{"compound": "monoclinic CoAsO4", "space_group": "C2/m", "method": "sX-LDA", "CBM effective mass [m_0]": 0.53}
{"compound": "rhombohedral Zr3TiSe8", "space_group": "R-3m", "method": "r²SCAN", "remark": "doubtful: it includes the strain energy of another functional's geometry", "ΔH_f [eV/atom]": -1.49}
{"compound": "Mg2HfZn3", "system": "slab model of the (101) surface, thickness ≈ 12 Å, indexed as {310} in the underlying cubic cell", "method": "PBEsol", "electronic density of states near the Fermi level (within about 0.2 eV) [states/eV per atom]": 0.506}
{"compound": "B8 BaO", "system": "rubidium-for-barium substitution (Rb_Ba), sublattice concentration 1/18", "method": "PBEsol+D3(BJ)", "net spin magnetic moment per cell [μB]": 0.926, "maximum spin magnetic moment on a single atom [μB]": 0.061}